DFT results

[mBEEF] HfFePtAl in F-43m, (110) surface, 4.4 Å film (remark: doubtful): spin polarisation near the Fermi level = -19.28 %
[OFR2] trigonal HfRhGe in P31m, no. 157, Ga_Ge center (next to 3 Hf and 6 Rh), 1 in 9: density of states within about 0.4 eV of the Fermi level = 0.571 states/eV per atom